First-principles data

According to r2SCAN meta-GGA, the recoil ejection of H from the surface of Si(110), with one H on each top Si atom, then modified (added H: 9.6 per nm²) (kick along the outward normal to the H atom, which has 1 H-Si bond to the surface and is outermost, 1.25 nm² cell at 0 K) has a H–Si bond length to the surface before the recoil of 1.49 angstrom and an atoms-in-molecules (AIM) charge on the kicked H before the impulse of -0.62 e.